DFT results

When Se_P in TiKPBr2 [P-6m2, hexagonal] (sublattice concentration 1/7) is calculated with DFT (r2SCAN), the average DOS within approximately ±0.4 eV of the Fermi level is 0.228 states/eV per atom.

We ran DFT (LDA) on P_C in MAX-phase niobium gallium carbide (sublattice concentration 1/8) and found that its average DOS within approximately ±0.4 eV of the Fermi level is 0.467 states/eV per atom.

We ran GFN1-xTB (tight binding) on S_Se (next to 3 Mo) in MoTiSe4 [P-6m2, hexagonal] (sublattice concentration 1/16) (remark: doubtful: it relaxed to a cell whose proportions differ from the given one's by over 8%) and found that its average DOS within approximately ±0.4 eV of the Fermi level is 0.588 states/eV per atom.

We ran DFT (PBE) on Mg2Au3 [P-3m1, trigonal] and found that its average DOS within approximately ±0.4 eV of the Fermi level is 0.339 states/eV per atom.

We ran DFT (PBEsol) on CrHf2CN2 [I4mm, tetragonal] and found that its average DOS within approximately ±0.4 eV of the Fermi level is 0.274 states/eV per atom, its near-EF spin polarization is 6.80 % and its largest atomic spin magnetic moment is 2.532 μ_B.

We ran DFT (PBEsol) on a sheet of PdTa2S3Se3 and found that its average DOS within approximately ±0.4 eV of the Fermi level is 0.184 states/eV per atom.

When MoW3Te8 [Pm, monoclinic] is calculated with rev-vdW-DF2, the average DOS within approximately ±0.4 eV of the Fermi level is 0.289 states/eV per atom.

We ran AM05 on Nb2CIn MAX phase and found that its average DOS within approximately ±0.4 eV of the Fermi level is 0.446 states/eV per atom.

We ran DFT (PBEsol) on Ge substituting for P (site 1 of 4) in PtSn3P2 [P1] (12.5% Ge) and found that its average DOS within approximately ±0.4 eV of the Fermi level is 0.247 states/eV per atom.

We ran DFT (PBEsol) on Mo substituting for V in V2N3 [P-3m1] (1 in 14) and found that its average DOS within approximately ±0.4 eV of the Fermi level is 0.454 states/eV per atom.

When neutral V_La in anti-ThCr2Si2-type BiLa2O2 (supercell of 25 atoms) is calculated with AM05, the average DOS within approximately ±0.4 eV of the Fermi level is 0.269 states/eV per atom.

We ran DFT (r2SCAN) on Nb2TaCN2 [P3m1, trigonal] and found that its average DOS within approximately ±0.4 eV of the Fermi level is 0.377 states/eV per atom.